Compound	Space group	System	Method	Remark	Result
monoclinic Sc3In3AlN7	Cm	-	DFT (PBE)	-	mh* (harmonic average over directions) 0.736 m_e
orthorhombic AgCuAu2Sn2	Immm	+1.5% axial strain along [001] at fixed cross-section	PBE+D3(BJ)	-	DOS near EF (about ±0.2 eV) 0.346 states/eV per atom
titanium nitride	-	under biaxial strain of +1.5% in the (001) plane, other dimensions fixed	DFT (PBEsol)	-	lowest ω_opt(Γ) (< 0 if imaginary) 488.4 1/cm
orthorhombic PdNiSi2	Pmn21	-1% biaxial strain parallel to (100)	DFT (PBE)	-	volume 13.6 Å³/atom
tetragonal lead titanate	P4mm	-	mBJ	-	mh* (harmonic average over directions) 0.586 m_e
tetragonal MgHgZn2Te4	P-4m2	-	DFT (PBE)	-	electron effective mass m* 0.07 m_e
rhombohedral CsLaS2	R-3m	+2% biaxial strain parallel to (0001)	PET-OMAD-S (machine-learned potential)	without LO-TO splitting	highest Γ-point phonon frequency 207 1/cm
monoclinic InAl3N4	Cm	-	DFT-LDA	-	volume 11.4 Å³/atom